Computed values

crystal, space group, functional, result
NbTi3Si2Ge2, #47, PBE, cell parameter a 3.641 Å; b 4.598 Å; c 7.534 Å; theoretical density 5.767 g/cc; average distance from each atom to its closest neighbor 2.612 Å; shortest Ge–X distance (X in the first shell) 2.614 Å
Fe3Co2Ni, #164, PBEsol, heat of formation 0.03 eV/atom